Ti3CN2 (P-3m1, no. 164), (10-10) face, 5.2 Å film | LDA | density of states within about 0.2 eV of the Fermi energy 0.505 states/eV per atom
Ta3NbS8 (C2/m), neutral Nb-on-Ta antisite (site 1 of 2), 24-atom cell | optB88-vdW | density of states within about 0.4 eV of the Fermi energy 0.466 states/eV per atom